Q: What does vdW-DF-C09 give for the zinc blende aluminum antimonide(110) surface (10.9 Å film)?
A: The calculated smallest valence-to-conduction band gap at the same k-point is 1.196 eV.
Experimentally, bulk AlSb (zincblende, F-43m) has a smallest direct gap of 2.3 eV (295 K, critical point E0, electroreflectance).

Task: estimate the PBE result for the wurtzite cadmium selenide(10-10) surface [P6_3mc, No. 186] (7.4 Å film).
Answer: calculated smallest valence-to-conduction band gap at the same k-point 1.355 eV
Experiment gives bulk CdSe (wurtzite, P63mc) a band gap of 1.73 eV (at Γ).

Task: estimate the HSE06@PBE result for a free-standing 2D crystal of Hf4Se3S5 [Cm, No. 8] (2 layers).
Answer: calculated smallest valence-to-conduction band gap at the same k-point 1.601 eV

Q: What does HSE06@PBE give for lonsdaleite silicon?
A: The calculated smallest valence-to-conduction band gap at the same k-point is 1.626 eV.
In experiments on Si (Fd-3m), the smallest direct gap is 3.5 eV (single crystal, approximate).